crystal	symmetry	case	method	remark	result
Ni2Al3 intermetallic	P-3m1, trigonal	vacancy-assisted Mg migration, starting from Mg on Ni's site and a vacancy of Ni, whose lowest pair has Mg moved to Al's site	RPBE on r2SCAN geometries	not checked against measurements; an upper bound; activation energies built on it missed their lab check	E_m in the (001) plane 2.15 eV; upper-bound activation energy for migration in three dimensions 2.92 eV; maximum saddle-point energy of the dopant-moving jumps, with the lowest dopant–vacancy pair as zero 1.39 eV
V2AlC	P63/mmc	K migration by the vacancy mechanism, on Al's site, paired with a vacancy of Al	r2SCAN	not checked against measurements; activation energies built on it missed their lab check	E_m in the (001) plane 1.44 eV; maximum saddle-point energy of the dopant-moving jumps, with the lowest dopant–vacancy pair as zero 1.44 eV
theta-Al2O3	C2/m	Si migration by the interstitial mechanism, path: the lowest for long-range travel along one line, charge 0	r2SCAN	not checked against measurements	activation energy for migration 0.33 eV; migration volume (positive if pressure raises the barrier) -1.2 Å3; dE_m/dε for in-plane biaxial strain, (001) plane (ε > 0 in tension) 35 meV/%; strain coefficient of the migration energy under uniaxial tension along [100] -12 meV/%
TiC (titanium carbide)	Fm-3m, cubic	vacancy-assisted Bi migration, on C's site, paired with a vacancy of C	optB86b-vdW on r2SCAN geometries	not checked against measurements; activation energies built on it missed their lab check	migration barrier in all three dimensions 3.16 eV; maximum saddle-point energy of the dopant-moving jumps, with the lowest dopant–vacancy pair as zero 1.80 eV
Au	Fm-3m	Mo migration by the vacancy mechanism, path: the lowest for long-range travel, on Au's site, paired with a vacancy of Au	r2SCAN	-	activation energy for migration 1.16 eV
Mo3Al intermetallic	Pm-3n, cubic	vacancy-assisted La migration, on Mo's site, paired with a vacancy of Mo	optB86b-vdW on r2SCAN geometries	not checked against measurements; activation energies built on it missed their lab check	migration energy along [010] 5.04 eV; upper-bound activation energy for migration in three dimensions 5.31 eV; maximum saddle-point energy of the dopant-moving jumps, with the lowest dopant–vacancy pair as zero 5.04 eV
Ti2CN	I41/amd, tetragonal	diffusion of the Bi_Ti-Va_Ti complex, an ordered alloy	RPBE on r2SCAN geometries	not checked against measurements; activation energies built on it missed their lab check	migration barrier in all three dimensions 3.94 eV
ZrB2 (zirconium boride)	P6/mmm, hexagonal	vacancy-assisted Os migration, on Zr's site, paired with a vacancy of Zr	RPBE on r2SCAN geometries	not checked against measurements; activation energies built on it missed their lab check	E_m in the (001) plane 5.07 eV; upper-bound activation energy for migration in three dimensions 7.26 eV; maximum saddle-point energy of the dopant-moving jumps, with the lowest dopant–vacancy pair as zero 4.30 eV
Ta4N5 (tantalum nitride)	I4/m, tetragonal	diffusion of interstitial Mg	r2SCAN	not checked against measurements; a lower path may be missing	migration energy along [001] 4.48 eV; upper-bound activation energy for migration in three dimensions 5.05 eV; formation energy of the highest transition state for Mg migration, referenced to bulk Mg 4.08 eV
diffusion of the interstitial Cl along the (11-22) twin boundary in WC-type TaN	-	-	PBEsol	not checked against measurements	migration energy along [1-100] 3.27 eV; migration energy along [11-2-3] 0.46 eV
diffusion of the O interstitial or interstitialcy along the Σ5 (310)[001] symmetric tilt grain boundary in rock-salt TiN	-	-	PBEsol	not checked against measurements	migration energy along [001] 2.61 eV; migration energy along [1-30] 2.78 eV; minimum migration barrier over directions, relative to the bulk value 1.77 eV; migration barrier in the easiest direction minus the bulk's, plus the segregation energy -2.84 eV
IrSi (iridium silicide)	Pnma, orthorhombic	diffusion of interstitial Os, axes b < a < c	r2SCAN	not checked against measurements	migration energy along [010] 2.14 eV; E_m in the (001) plane 2.63 eV; migration barrier in all three dimensions 2.65 eV; formation energy of the highest transition state for Os migration, referenced to bulk Os 4.99 eV
Ti3SiC2	P63/mmc	Mg migration by the vacancy mechanism, on Si's site, paired with a vacancy of Si	r2SCAN	not checked against measurements; activation energies built on it missed their lab check	E_m in the (001) plane 1.18 eV; maximum saddle-point energy of the dopant-moving jumps, with the lowest dopant–vacancy pair as zero 1.18 eV
Ti2AlN (titanium aluminum nitride)	P63/mmc, hexagonal	diffusion of interstitial Sb	RPBE on r2SCAN geometries	not checked against measurements	E_m in the (001) plane 1.31 eV; upper-bound activation energy for migration in three dimensions 8.61 eV; formation energy of the highest transition state for Sb migration, referenced to bulk Sb 3.59 eV; energy of the true interstitial relative to the lowest-energy configuration, in which it occupies a host site 1.27 eV; migration barrier for purely interstitial diffusion, without occupying a host lattice site 10.50 eV
NiSi2 (nickel silicide)	Fm-3m, cubic	diffusion of interstitial Al	optB86b-vdW on r2SCAN geometries	not checked against measurements	migration barrier in all three dimensions 1.36 eV; formation energy of the highest transition state for Al migration, referenced to bulk Al 4.40 eV
NiAl intermetallic	Pm-3m, cubic	vacancy-assisted Cr migration, on Ni's site, paired with a vacancy of Ni	optB86b-vdW on r2SCAN geometries	not checked against measurements; an upper bound; activation energies built on it missed their lab check	migration barrier in all three dimensions 2.57 eV; maximum saddle-point energy of the dopant-moving jumps, with the lowest dopant–vacancy pair as zero 2.26 eV